SeSn (P6₃mc, #186); rVV10; wavenumber of the lowest-lying optical phonon at the Brillouin zone centre (negative if imaginary): 21.56 cm⁻¹
O₂Te (C2/c, #15); rVV10; wavenumber of the lowest-lying optical phonon at the Brillouin zone centre (negative if imaginary): 102.1 cm⁻¹